* (11-20) NaBiS2 surface [R-3m], 4.1-Å-thick slab: DFT-HSE06 electron affinity (EA) 2.43 eV
* Au [I4/mmm], (001) surface, 5.7 Å film: DFT (LDA) (remark: doubtful: it includes the strain energy of another functional's geometry) surface formation energy 1.61 J/m² [measured: Au (Fm-3m): mean surface energy = 1.4 J/m² (solid-vapor)]
* ordered Ba0.5Sr0.5SO3 [Pm], Bi_S center (site 2 of 2), x_Bi = 25%: DFT-HSE06 (remark: doubtful) net spin magnetisation per cell 0.000 μB, maximum local spin moment 0.000 μB
* SnGe2N4 [P21/m]: DFT-r2SCAN electron effective mass 0.20 m_0
* Ba2MgInGe2 [Pmm2]: DFT-PBEsol calculated band gap 0.00 eV
* (11-20) YAlO3 surface [R-3c], 5.3-Å-thick slab: HSE06@PBE electron affinity (EA) 2.00 eV
* MgVAsO6 [Cm]: DFT-PBEsol frequency of the highest optical mode at Γ in the computed cell 979.9 cm⁻¹
* CrOBr, ultrathin sheet: DFT-PBEsol maximum local spin moment 2.715 μB
* (110) Heusler Ni2MnSn surface, 6.4-Å-thick slab: DFT-PBE work function Φ 4.46 eV
* LiAuI4 [P21/c]: PBEsol+D3 calculated minimum direct band gap 0.499 eV
* (100) LaNi2Ge2 surface [I4/mmm], 6.2-Å-thick slab: DFT-PBEsol surface formation energy 1.50 J/m²
* CuC2N2S2 [P-1], sheet, 2 layers: DFT-PBEsol (remark: not the ground state; doubtful: the run may have ended in a false, metastable or unconverged electronic or spin state) work function Φ 5.75 eV
* molybdomenite (PbSeO3), (001) surface plane, 19.2-Å-thick slab: DFT-PBEsol electron affinity (EA) 2.78 eV
* Hf3Zr2C5 [R-3m]: DFT-PBE C33 450.3 GPa, C44 184.2 GPa
* Co3NiFe8 [Pm-3m], neutral Fe_Co center, 24-atom supercell, elemental reference states: DFT-PBEsol ΔE_f 0.50 eV
* LaYGeI2 [R3m], sheet, 2 layers: SevenNet-0+D3(BJ) (machine-learned potential) cleavage energy E_cl 0.19 J/m²